{"formula": "Fe₆CoPt", "sg": "I4/mmm, #139", "case": "Pt-site Pd (Pd_Pt), 1 in 4", "xc": "GGA-PBEsol", "density of states within about 0.4 eV of the Fermi level [states/eV per atom]": 0.777, "spin polarisation near the Fermi level [%]": -34.94, "net spin moment of the cell [μB]": 72.39, "largest spin moment on one atom [μB]": 2.754}
{"formula": "Rh5Si3", "sg": "Pbam", "xc": "OFR2", "density of states within about 0.4 eV of the Fermi level [states/eV per atom]": 0.474}
{"formula": "ordered Ge₀.₅SiSn₀.₅C", "sg": "P6₃mc, #186", "xc": "HSE03", "remark": "doubtful", "density of states within about 0.4 eV of the Fermi level [states/eV per atom]": 0.094}
{"formula": "Cd₄Au₄InSn₃", "sg": "P4̄3m, #215", "xc": "MS-PBEl", "density of states within about 0.4 eV of the Fermi level [states/eV per atom]": 0.337}
{"formula": "Ti₆CuZn", "sg": "P4/mmm, #123", "case": "neutral Ti vacancy (V_Ti) (next to 2 Cu, 8 Ti and 2 Zn), 32-atom cell", "xc": "HSE", "remark": "doubtful: the average over energy may be far from the value at the Fermi level itself, and can even change the other way", "density of states within about 0.4 eV of the Fermi level [states/eV per atom]": 0.872}
{"formula": "Y₃Zr₂N₄", "sg": "P3̄m1, #164", "xc": "optB88-vdW", "density of states within about 0.4 eV of the Fermi level [states/eV per atom]": 0.405}
{"formula": "ScCoAl5", "sg": "P4/mmm", "case": "Mn substituting for Co, 1 in 4", "xc": "r²SCAN", "density of states within about 0.4 eV of the Fermi level [states/eV per atom]": 0.371}
{"formula": "NbMo5Pt2", "sg": "P-4m2", "xc": "HSE", "density of states within about 0.4 eV of the Fermi level [states/eV per atom]": 0.719}
{"formula": "Sc₂Mn₃Fe", "sg": "P6₃/mmc, #194", "case": "Sc-site Lu (Lu_Sc), 1 in 12", "xc": "GGA-PBEsol", "density of states within about 0.4 eV of the Fermi level [states/eV per atom]": 1.128, "spin polarisation near the Fermi level [%]": 3.36, "net spin moment of the cell [μB]": 8.538, "largest spin moment on one atom [μB]": 0.988}
{"formula": "Co₂FeAl", "sg": "I4/mmm, #139", "xc": "r²SCAN", "density of states within about 0.4 eV of the Fermi level [states/eV per atom]": 0.382, "spin polarisation near the Fermi level [%]": -0.34, "shear modulus (Hill average) [GPa]": 119.3, "Young's modulus (Hill average) [GPa]": 299.3, "elastic constant C11 [GPa]": 390.5, "elastic constant C12 [GPa]": 65.13}
{"formula": "SrAu₂Cu", "sg": "R3̄m, #166", "xc": "r2SCAN+rVV10", "density of states within about 0.4 eV of the Fermi level [states/eV per atom]": 0.269}
{"formula": "MoFe₄Pt", "sg": "F4̄3m, #216", "case": "Mo-site Mn (Mn_Mo), 1 in 4", "xc": "GGA-PBEsol", "remark": "doubtful", "density of states within about 0.4 eV of the Fermi level [states/eV per atom]": 0.957, "spin polarisation near the Fermi level [%]": 5.00, "net spin moment of the cell [μB]": 28.91, "largest spin moment on one atom [μB]": 3.138}
{"formula": "Ba₂SrInO", "sg": "P4/mmm, #123", "xc": "HSE03", "density of states within about 0.4 eV of the Fermi level [states/eV per atom]": 0.548}
{"formula": "Rb₂NbCl₆", "sg": "Fm3̄m, #225", "case": "Cl-site Te (Te_Cl), 1 in 24", "xc": "r²SCAN", "density of states within about 0.4 eV of the Fermi level [states/eV per atom]": 0.710}
{"formula": "MgMn6Sn6", "sg": "P6/mmm", "case": "Si substituting for Sn (site 1 of 3), 16.7% Si", "xc": "TM", "density of states within about 0.4 eV of the Fermi level [states/eV per atom]": 0.532, "spin polarisation near the Fermi level [%]": -36.09, "largest spin moment on one atom [μB]": 2.273}
{"formula": "Pt₅NiGeSi₂", "sg": "C2, #5", "case": "neutral antisite Pt on the Ge sublattice (Pt_Ge), 36-atom cell", "xc": "GGA-PBEsol", "density of states within about 0.4 eV of the Fermi level [states/eV per atom]": 0.362}